Simulation summary

Within rev-vdW-DF2, H2O2 adsorbed on Pt(111) (remark: some starts fell apart, so it may be short-lived) is found to have a shortest O–Pt bond length between adsorbate and surface of 2.32 angstrom, a max. O-H bond length (adsorbate) of 1.00 angstrom and an intra-adsorbate O–O bond length of 1.47 angstrom.
Within r2SCAN on HSE06 geometries, the hafnium–hafnium complex (Hf_La–Hf_La) in hexagonal La2O3 (charge +1, spin 1/2, about C1 symmetry, nucleus: La with 7 O at 2.38 to 2.73 Å, 3.99 Å from the atom with the most spin) (remark: this charge is never the stable one) is found to have an atomic spin population (Voronoi partitioning) of 0.007 electrons.
The oxygen–carbon complex (O_N–C_N) in wurtzite AlN in No. 186 (charge -1, spin 1/2, about Cs symmetry, nucleus: O with 4 Al at 1.84 to 2.03 Å, part of the defect, 2.02 Å from the atom with the most spin) was studied in PBEsol on HSE06 geometries (remark: this charge is never the stable one), where its Fermi contact hyperfine coupling a_iso of ¹⁷O equals -215 MHz, its electron–nuclear dipolar coupling constant T for ¹⁷O (A∥ = A_iso + 2T) equals -8.27 MHz, its nuclear quadrupole coupling constant of ¹⁷O equals -0.21 MHz and its atomic spin population (Voronoi partitioning) equals 0.095 electrons.
Within HISS, a Zn vacancy with added 2 H near the interface of amorphous Al2O3 on ZnO(11-20) (2.3 Å into the ZnO from interface 1) (remark: one site in one model; the defect moves or rebonds away from this site; not checked against measurements) is found to have an energy required to remove 2 H as free atoms, with the charge staying at +2 of 10.26 eV and an energy released on binding 2 free H atoms, E_F = E_VBM of ZnO of 10.26 eV.
Within HSE06, a cobalt atom occupying a hafnium lattice site in zircon-type HfSiO4 (charge -1, spin 2, about C2v symmetry, nucleus: O with 1 Si at 1.63 Å, 1 Co at 2.07 Å and 1 Hf at 2.23 Å, 2.07 Å from the atom with the most spin, mean of 2 alike) is found to have an integrated p spin density inside the atomic PAW sphere of 0.082 electrons.
Within rev-vdW-DF2, outward migration of nitrogen at the Ru(10-15) stepped surface (N coverage 4.9 atoms/nm² (5 per cell), most weakly bound atom moving from its most stable subsurface site (depth ≤ 2.15 Å) to its most stable surface site, the rest staying adsorbed) (remark: not checked against measurements; a lower route may have been missed) is found to have an overall energy barrier without zero-point correction of 0.42 eV, a ZPE(TS) − ZPE(IS) of -0.03 eV and a pre-exponential factor at 300 °C of 9.2e+12 s⁻¹.
the gas-phase ion-pair formation e⁻ + V(NtBu)H3 → VH3⁻ + NtBu⁺ (rearranged) + e⁻ was studied in B2GP-PLYP-D3(BJ)//ωB97X-D3(BJ) (remark: not checked against measurements; the double hybrid and the other functionals disagree), where its thermodynamic energy threshold E_thr at 0 K equals 9.78 eV.
InMe3 adsorbed on GaN(0001), with three Cl for every four top Ga atoms (coverage 0.95 per nm², intact) was studied in r2SCAN+rVV10 (remark: partly dissociated, with a bond stretched by over 18%; the slab has an unscreened polarization field; a bond of the surface opens), where its surface preparation energy (distortion to the adsorption geometry) equals 1.96 eV, its adsorbate strain energy (distortion/interaction analysis) equals 2.02 eV, its interaction energy of the deformed adsorbate and surface equals -5.19 eV and its dispersion component of the adsorption energy from the nonlocal correlation functional equals -0.42 eV.
Within r2SCAN+rVV10, Hf(NEtMe)4 adsorbed on hydroxylated wurtzite ZnO(0001), with 5.6 bridging OH per nm² (molecular adsorbate, areal density 0.69 nm⁻²) (remark: the slab has an unscreened polarization field; a bond of the surface opens) is found to have a surface preparation energy (distortion to the adsorption geometry) of 1.77 eV, an adsorbate strain energy (distortion/interaction analysis) of 2.53 eV, an interaction energy of the deformed adsorbate and surface of -7.14 eV and a dispersion component of the adsorption energy from the nonlocal correlation functional of -1.05 eV.
Within r2SCAN on r2SCAN+rVV10 geometries, 2H-WS2:F (P63/mmc, [F] = 3.7×10²⁰ cm⁻³, 1% of S sites) (bulk layered crystal, periodic neutral dopants, undoped r2SCAN+rVV10 lattice, site symmetry m, no SOC) (remark: not checked against measurements; another form is close in energy, and other methods may prefer it) is found to have a mag. moment/dopant of 1 μB, a F magnetic moment of 0.05 μB and a magnetic moment on the atoms neighboring F of 0.68 μB.
Within r²SCAN, interstitial B near the interface of amorphous Al2O3 on amorphous InGa3Zn2O8 (1.4 Å into the amorphous InGa3Zn2O8 from interface 2, bonded to 4 O at charge +3, bonded to 1 Ga + 2 O at charge +1, Fermi level at the VBM of amorphous InGa3Zn2O8, against α-rhombohedral B) (remark: one site in one model; includes a wider rearrangement of the stack; not checked against measurements) is found to have a formation energy (q = +2) of -3.23 eV.
The band of the O-H stretch of hydrogen-bonded OH bonded to Hf and Si (one mode per cell) at the reacting site before the step O-HfCl3* + H2Se → O-HfCl2(SeH)* + HCl (earlier: HfCl4 binds at O-H and loses Cl as HCl) on hydroxylated (101) face of α-cristobalite SiO2 with 4.9 OH nm⁻² present as single silanols (cell area 1.6 nm²) was studied in HSE06-D3(BJ) (remark: not checked against measurements), where its IR intensity per cell with the field normal to the surface equals 0.2 km/mol.